Simulation summary

Within DFT-HSE06, gadolinium zirconate (Gd2Zr2O7) in Fd-3m, cubic is found to have a volume of 13 Å³/atom.
Ag2HgGeS4 in Pc, monoclinic was studied in r2SCAN+rVV10, where its volume equals 23 Å³/atom.